{"compound": "LaMgAuSi2", "space_group": "I-4m2", "method": "r2SCAN", "DOS at the Fermi level (SOC included) [per eV per atom]": 0.28}
{"compound": "HoIr2Si2", "space_group": "I4/mmm", "method": "r2SCAN", "formation energy [eV atom⁻¹]": -1.2}
{"compound": "Rb2Pd4U6Se17", "space_group": "P4/mnc", "method": "r2SCAN+rVV10", "opposite-spin valence band edge below the VBM [eV]": 0.61, "opposite-spin conduction band edge above the CBM [eV]": 0.40}
{"compound": "MnNi2Cu", "space_group": "P4/mmm", "method": "r2SCAN", "Mn local moment [μB]": 3.58, "Ni local moment [μB]": 0.72, "Cu local moment [μB]": -0.05}
{"compound": "Ba5GeSb2", "space_group": "Pnma", "method": "r2SCAN+rVV10 shifted to the HSE06 gap", "computed offset of the absorption onset above the band gap [eV]": 0.06, "direct absorption onset at α = 10 μm⁻¹ [eV]": 1.27, "optical absorption coefficient for vertical transitions at a wavelength of 589 nm [per μm]": 42, "ideal solar cell efficiency for a 0.5 μm thick absorber with direct absorption only [%]": 27.5}
{"compound": "Hg(NH2)Cl", "space_group": "Pmma", "method": "r2SCAN+rVV10 shifted to the HSE06 gap", "n (E ∥ a, λ = 589 nm)": 2.01, "refractive index for 589 nm light polarised parallel to the b-axis": 1.91, "nc(589 nm)": 1.90}
{"compound": "CuAlGe2S6", "space_group": "C2/c", "method": "HSE06", "computed Eg (direct) [eV]": 2.43, "computed E_gap with SO coupling [eV]": 2.43}
{"compound": "Na3PTe4", "space_group": "I-43m", "method": "r2SCAN+rVV10", "interband imaginary permittivity ε″ at 3 eV": 8.6, "interband imaginary permittivity ε″ at 5 eV": 6.4}